r2SCAN+rVV10 predicts that an m-HfO₂ (-111) slab in vacuum (P21/c, 5 cation layers) (O adatoms bound as peroxide, 1 per 44 Å² on each surface) (remark: not checked against measurements) has an average nearest-neighbour bond length in cation plane 1 counted inwards from the surface (mean of upper and lower faces) of 2.110 Å, an average nearest-neighbour bond length in cation plane 2 counted inwards from the surface (mean of upper and lower faces) of 2.126 Å and an average nearest-neighbour bond length in cation plane 3 counted inwards from the surface (mean of upper and lower faces) of 2.124 Å.
r2SCAN+rVV10 gives an m-Hf₀.₅Zr₀.₅O₂ (111) slab in vacuum (P21/c, 5 cation layers) (Hf/Zr alternating plane by plane, 1×2 in-plane cell, unpassivated) (remark: not checked against measurements) an average nearest-neighbour bond length in cation plane 1 counted inwards from the surface (mean of upper and lower faces) of 2.107 Å, an average nearest-neighbour bond length in cation plane 2 counted inwards from the surface (mean of upper and lower faces) of 2.130 Å and an average nearest-neighbour bond length in cation plane 3 counted inwards from the surface (mean of upper and lower faces) of 2.131 Å.
r2SCAN+rVV10 gives a free-standing (001) film of 6 cation layers cut from non-polar orthorhombic (Pbcn) ZrO2 (indexed on a 5.0 × 5.6 × 5.2 Å cell, bare) (remark: not checked against measurements; the Pbcn crystal isn't quite a minimum; the film left that phase as it relaxed, and what it became depends on the search) an average nearest-neighbour bond length in cation plane 1 counted inwards from the surface (mean of upper and lower faces) of 2.085 Å, an average nearest-neighbour bond length in cation plane 2 counted inwards from the surface (mean of upper and lower faces) of 2.136 Å and an average nearest-neighbour bond length in cation plane 3 counted inwards from the surface (mean of upper and lower faces) of 2.140 Å.
r2SCAN+rVV10 predicts that a free-standing (100) film of 6 cation layers cut from rutile (P42/mnm) GeO2 (bare) (remark: not checked against measurements) has an average nearest-neighbour bond length in cation plane 1 counted inwards from the surface (mean of upper and lower faces) of 1.861 Å, an average nearest-neighbour bond length in cation plane 2 counted inwards from the surface (mean of upper and lower faces) of 1.885 Å and an average nearest-neighbour bond length in cation plane 3 counted inwards from the surface (mean of upper and lower faces) of 1.888 Å.
r2SCAN+rVV10 predicts that a free-standing (10-10) film of 3 cation layers cut from hexagonal (P-3m1) La2O3 (indexed with a = 3.9 Å, b = 3.9 Å, c = 6.1 Å, no adsorbates) (remark: not checked against measurements) has an average nearest-neighbour bond length in cation plane 1 counted inwards from the surface (mean of upper and lower faces) of 2.380 Å and an average nearest-neighbour bond length in cation plane 2 counted inwards from the surface (mean of upper and lower faces) of 2.442 Å.
r2SCAN+rVV10 predicts that a suspended 9-cation-layer-thick TiO₂ membrane cut parallel to the (100) plane of anatase (I41/amd) (no adsorbates) (remark: not checked against measurements) has an average nearest-neighbour bond length in cation plane 1 counted inwards from the surface (mean of upper and lower faces) of 1.881 Å, an average nearest-neighbour bond length in cation plane 2 counted inwards from the surface (mean of upper and lower faces) of 1.951 Å, an average nearest-neighbour bond length in cation plane 3 counted inwards from the surface (mean of upper and lower faces) of 1.937 Å, an average nearest-neighbour bond length in cation plane 4 counted inwards from the surface (mean of upper and lower faces) of 1.950 Å and an average nearest-neighbour bond length in cation plane 5 counted inwards from the surface (mean of upper and lower faces) of 1.941 Å.
r2SCAN+rVV10 gives a free-standing (0001) film of 8 cation layers cut from layered hexagonal (P63/mmc) AlN (indexed on a 3.3 × 3.3 × 4.1 Å cell, bare) (remark: not checked against measurements) an average nearest-neighbour bond length in cation plane 1 counted inwards from the surface (mean of upper and lower faces) of 1.922 Å, an average nearest-neighbour bond length in cation plane 2 counted inwards from the surface (mean of upper and lower faces) of 1.946 Å, an average nearest-neighbour bond length in cation plane 3 counted inwards from the surface (mean of upper and lower faces) of 1.943 Å and an average nearest-neighbour bond length in cation plane 4 counted inwards from the surface (mean of upper and lower faces) of 1.943 Å.
r2SCAN+rVV10 predicts that the 10-cation-layer free-standing (11-20) slab of hexagonal wurtzite ZnO (P63mc) (H₂O uptake: 4 per 29 Å² per face) (remark: not checked against measurements) has an average nearest-neighbour bond length in cation plane 1 counted inwards from the surface (mean of upper and lower faces) of 2.005 Å, an average nearest-neighbour bond length in cation plane 2 counted inwards from the surface (mean of upper and lower faces) of 1.964 Å, an average nearest-neighbour bond length in cation plane 3 counted inwards from the surface (mean of upper and lower faces) of 1.972 Å, an average nearest-neighbour bond length in cation plane 4 counted inwards from the surface (mean of upper and lower faces) of 1.968 Å and an average nearest-neighbour bond length in cation plane 5 counted inwards from the surface (mean of upper and lower faces) of 1.970 Å.
r2SCAN+rVV10 gives the 5-cation-layer free-standing (11-20) slab of hexagonal wurtzite GaN (P63mc) (no adsorbates) (remark: not checked against measurements) an average nearest-neighbour bond length in cation plane 1 counted inwards from the surface (mean of upper and lower faces) of 1.869 Å, an average nearest-neighbour bond length in cation plane 2 counted inwards from the surface (mean of upper and lower faces) of 1.945 Å and an average nearest-neighbour bond length in cation plane 3 counted inwards from the surface (mean of upper and lower faces) of 1.961 Å.